(101)-oriented LaNiPdSi$_{2}$ surface [I$\bar{4}$m2, no. 119], terminated by half a plane of La over Ni by DFT (r2SCAN) -> WF 2.56 eV
(11$\bar{2}$1)-oriented LaIr$_{3}$Ge$_{2}$ surface [P6/mmm, no. 191], terminated by Ir over LaIr$_{2}$Ge$_{2}$ by DFT (r2SCAN) -> WF 4.40 eV